First-principles data

La5YAg4 (P4/mmm), (110) surface, 7.9 Å film by DFT (r2SCAN) -> surface energy 0.83 J/m²
lead bismuth sulfide (PbBi2S4) (R-3m), Pb_Bi⁰, 28-atom supercell, elemental reference states by rVV10 -> formation energy 0.39 eV